Calculations on monoclinic ZnHgO2 (space group No. 15) ((001) plane strained biaxially by -3%) with r²SCAN yield a lowest optical phonon at the zone centre (negative if imaginary) of 42.95 cm⁻¹.